With optB88-vdW on rev-vdW-DF2 geometries, we obtain for an ordered monolayer of the carboxylic acid C13H26O2 (R-COOH → RCOO* + ½ H2, R = dodecyl) on pristine Cu(110) (packing density 3.72 molecules/nm², 1 per supercell) (remark: this kind of calculation missed its lab check; such changes were mostly too negative; noisy by about 0.05 eV; a thicker slab binds a little more weakly) a Φ_coated − Φ_uncoated of -0.28 eV.
With rev-vdW-DF2, we obtain for an ordered monolayer of the phosphonic acid C10H6F17O3P (R-PO(OH)2 → RPO3H* + ½ H2, R = 1H,1H,2H,2H-perfluorodecyl) on pristine Re(0001) (packing density 2.54 molecules/nm², 1 per supercell) (remark: this kind of calculation missed its lab check; such changes were mostly too negative) a Φ_coated − Φ_uncoated of -0.46 eV.
With rev-vdW-DF2, we obtain for an ordered monolayer of the thiol C2H6S (R-SH → RS* + H*, R = ethyl, H* on a surface anion) on pristine AlN(101̄0) (packing density 2.59 molecules/nm², 2 per supercell) (remark: this kind of calculation missed its lab check; such changes were mostly too negative) a work function change upon coating (vacuum level shift, no band bending) of -0.79 eV.
Calculations on an ordered monolayer of the phosphonic acid C2H7O3P (R-PO(OH)2 → RPO3H* + ½ H2, R = ethyl) on pristine Al(111) (packing density 3.63 molecules/nm², 1 per supercell) with BEEF-vdW on rev-vdW-DF2 geometries (remark: this kind of calculation missed its lab check; such changes were mostly too negative; a thicker slab binds a little more weakly) yield a Φ_coated − Φ_uncoated of -1.58 eV.
With rev-vdW-DF2, we obtain for an ordered monolayer of the carboxylic acid C12H25NO2 (R-COOH → RCOO* + H*, R = 11-aminoundecyl, H* on a surface anion) on clean alpha-Al₂O₃ (0001) (packing density 3.41 molecules/nm², 2 per supercell) (remark: this kind of calculation missed its lab check; such changes were mostly too negative) a work function change upon coating (vacuum level shift, no band bending) of -1.40 eV.
With r2SCAN+rVV10 on rev-vdW-DF2 geometries, we obtain for an ordered monolayer of the thiol C6H5F9S (R-SH → RS* + ½ H2, R = 1H,1H,2H,2H-perfluorohexyl) on pristine TiN(100) (packing density 2.8 molecules/nm², 1 per supercell) (remark: this kind of calculation missed its lab check; such changes were mostly too negative) a Φ_coated − Φ_uncoated of 1.59 eV.
With BEEF-vdW on rev-vdW-DF2 geometries, we obtain for an ordered monolayer of the carboxylic acid C12H22O2 (R-COOH → RCOO* + ½ H2, R = undec-10-enyl) on pristine RuAl(110) (packing density 3.19 molecules/nm², 2 per supercell) (remark: this kind of calculation missed its lab check; r2SCAN+rVV10's magnetism here may be an artefact; such changes were mostly too negative) a Φ_coated − Φ_uncoated of -0.68 eV.
Calculations on an ordered monolayer of the amine C8H19N (R-NH2 → RNH2*, R = octyl) on bare Pt(111) (5 molecules per nm², 1 per cell) with rev-vdW-DF2 (remark: this kind of calculation missed its lab check; such changes were mostly too negative) yield a Φ_coated − Φ_uncoated of -3.72 eV.